Computed values

Formula	System	Functional	Remark	Result
Si(111) surface with each topmost Si atom bonded to one H atom	etch step (*Si)3Si(OCH3) + HCl(g) → (*Si)2SiCl(OCH3) + *SiH (HCl breaking the Si-Si back bond), 1.15 nm² supercell	HSE06-D3(BJ)//r2SCAN+rVV10 with a ωB97M-V cluster correction	r2SCAN+rVV10 missed its lab check on barriers	activation barrier (from the adsorbed state) 2.00 eV; transition-state energy (relative to the separated reactants) 1.70 eV; reverse barrier 1.90 eV
H-terminated Ge(001)-(2×1) except at the reaction site	reaction SiH3Cl(g) → SiH3* + Cl* (dissociative adsorption; SiH3 goes to the Ge atom and Cl to the Sn atom) at the two atoms of one dimer (bare Ge and bare Sn), surface cell area 2.56 nm²	rev-vdW-DF2//r2SCAN+rVV10	r2SCAN+rVV10 missed its lab check on barriers; a lower path may exist	activation barrier (from the adsorbed state) 0.77 eV; transition-state energy (relative to the separated reactants) 0.33 eV; reverse barrier 1.44 eV; overall barrier (largest rise from any state to a later one) 0.77 eV
a-SiO2 (4.1 OH/nm²)	etch step (*O)3SiF + PF5(g) → (*O)2SiF2 + *OPF4 (PF5 breaking the Si-O back bond), at the Si atom initially bonded to one F (1.58 Å) and three O (1.60, 1.61, 1.63 Å), 1.60 Å bond cleaved, 1.45 nm² surface cell	r2SCAN+rVV10	this method missed its lab check on barriers; one patch of a glass that a learned potential made; one site of one small amorphous model; the reference surface relaxed to a lower form; the surface is metastable, as it has a lower form	activation barrier (from the adsorbed state) 1.21 eV; transition-state energy (relative to the separated reactants) 0.75 eV; reverse barrier 0.74 eV; overall barrier (largest rise from any state to a later one) 1.21 eV
bare (111) surface of cubic bixbyite In2O3	etch step *InCl2 + HCl(g) → *InCl2-Cl + H (on 1 O) (HCl splitting its H-Cl bond; once the site has reacted with 2 HCl), 1.78 nm² supercell	r2SCAN+rVV10	not checked against measurements; the reference surface relaxed to a lower form	activation barrier (from the adsorbed state) 0.19 eV; transition-state energy (relative to the separated reactants) -0.41 eV
pristine InAs(110)	etch step CH2F2(g) → CH2F (on 1 As) + F (on 1 In) (CH2F2 breaking its C-F bond), 1.57 nm² supercell	RPBE//r2SCAN+rVV10	not checked against measurements	activation barrier (from the adsorbed state) 1.09 eV; transition-state energy (relative to the separated reactants) 1.15 eV; reverse barrier 1.40 eV; overall barrier (largest rise from any state to a later one) 1.15 eV
Ge(100)-(2×1):H with one H per dimer atom	etch step (*Ge)GeI3 → *GeI + GeI2(g) (GeI2 leaving; once the site has reacted with 2 HI), 1.28 nm² supercell	RPBE//r2SCAN+rVV10	r2SCAN+rVV10 missed its lab check on barriers	activation barrier 0.48 eV; overall barrier (largest rise from any state to a later one, desorption included) 0.48 eV
amorphous Si3N4 slab bearing 4.3 NH2 and 4.3 NH per square nanometer of surface	etch step (*N)3Si(OH) + H2O(g) + H2O(g) → (*N)2Si(OH)2 + *NH + H2O(g) (H2O breaking the Si-N back bond, with a second H2O as the proton's relay), at the Si atom initially bonded to one O (1.65 Å) and three N (1.74, 1.75, 1.77 Å), 1.75 Å bond cleaved, 1.16 nm² surface cell	rev-vdW-DF2//r2SCAN+rVV10	r2SCAN+rVV10 missed its lab check on barriers; a lower path may exist; its edge-sharing tetrahedra may be unusually reactive; one patch of a glass that a learned potential made; one site of one small amorphous model; the surface is metastable, as it has a lower form	activation barrier (from the adsorbed state) 2.70 eV; transition-state energy (relative to the separated reactants) 1.52 eV; reverse barrier (from the adsorbed products) 2.54 eV
hydroxylated wurtzite ZnO(0001) surface with a bridging OH density of 5.6 nm⁻²	reaction OH* + EtOH → OEt* + H2O (surface group's replacement), surface cell area 1.08 nm²	r2SCAN+rVV10	not checked against measurements; a barrierless path may exist; a higher saddle may lie on the way; a lower path may exist; the polar slab has an unscreened field; the product isn't quite the equation's; the saddle covers only a later part of the step	activation barrier (from the start of the path) 0.11 eV; transition-state energy (relative to the separated reactants) -1.20 eV; overall barrier (largest rise from any state to a later one, desorption included) 1.19 eV
otherwise clean GaSb(110) surface	reaction C2H5* + H* → C2H6(g) (recombinative desorption) at two top atoms that face each other across a trough (Ga-C2H5 and Sb-H), surface cell area 1.58 nm²	HSE06-D3(BJ)//r2SCAN+rVV10	r2SCAN+rVV10 missed its lab check on barriers	activation barrier 1.05 eV; reverse barrier (from the adsorbed products) 2.02 eV
clean AlN(10-10)	reaction N2H4(g) → NH2* + NH2* (dissociative adsorption; NH2 goes to the Al atom and NH2 to the N atom) at two bonded surface atoms (bare Al and bare N), 1.23 nm² cell	r2SCAN+rVV10	this method missed its lab check on barriers; a lower path may exist; a spin crossing wasn't calculated; one fragment hasn't reached its own site	activation barrier (from the adsorbed state) 1.32 eV; transition-state energy (relative to the separated reactants) -1.38 eV
H-covered Si(001)-2×1 with rebonded SB steps	reaction H* + H* → H2(g) (recombinative desorption) at the two atoms of the upper terrace's last dimer (Si-H and Ge-H), surface cell area 4.73 nm²	RPBE//r2SCAN+rVV10	r2SCAN+rVV10 missed its lab check on barriers	activation barrier 2.01 eV; reverse barrier (from the adsorbed products) 0.63 eV
hydroxylated α-Al2O3(0001), with 15.3 bridging OH per nm²	reaction Ni(CO)4 → Ni(CO)3* + CO (neutral ligand's displacement), 1.37 nm² cell	HSE06-D3(BJ)//r2SCAN+rVV10	not checked against measurements	activation barrier (from the adsorbed state) 0.96 eV; transition-state energy (relative to the separated reactants) 0.42 eV; reverse barrier (from the adsorbed products) 0.32 eV; overall barrier (largest rise from any state to a later one, desorption included) 0.96 eV
HfO2(-111) (monoclinic, chlorinated surface, 9.2 Cl/nm²)	ligand transfer Cl* + SiI(CH3)3 → I* + SiCl(CH3)3, which hands I to a top Hf atom (originally bonded to 4 O and 3 Cl), surface unit cell of 1.31 nm²	HSE06-D3(BJ)//r2SCAN+rVV10	r2SCAN+rVV10 missed its lab check on barriers; a lower path may exist; includes the strain of a crowded layer	activation barrier (from the adsorbed state) 2.10 eV; transition-state energy (relative to the separated reactants) 1.50 eV
otherwise H-covered 4H-SiC(0001)	reaction N2(g) → N2* (addition to dangling bonds; one N atom bonds to each site) at two neighbouring top atoms (bare Si and bare Si), surface cell area 0.98 nm²	HSE06-D3(BJ)//r2SCAN+rVV10	r2SCAN+rVV10 missed its lab check on barriers; a spin crossing wasn't calculated; its electronic state is in doubt	activation barrier (largest rise from a minimum to a saddle) 0.13 eV
HfF4(-111) facet	ligand transfer F* + AlCl(CH3)2 → Cl* + AlF(CH3)2, which hands Cl to a top Hf atom (originally bonded to 6 F), surface unit cell of 1.78 nm²	rev-vdW-DF2//r2SCAN+rVV10	r2SCAN+rVV10 missed its lab check on barriers; a higher saddle may lie on the way; a lower path may exist	activation barrier (from the adsorbed state) 0.19 eV; transition-state energy (relative to the separated reactants) -1.18 eV; reverse barrier (from the adsorbed products) 0.11 eV
bare Al(111)	reaction C5H5* + H* → CpH (ligand's removal by adsorbed hydrogen; following CpH → C5H5* + H*), 1.10 nm² cell	RPBE//r2SCAN+rVV10	not checked against measurements	activation barrier 0.65 eV; reverse barrier (from the adsorbed products) 0.98 eV; overall barrier (largest rise from any state to a later one, desorption included) 0.65 eV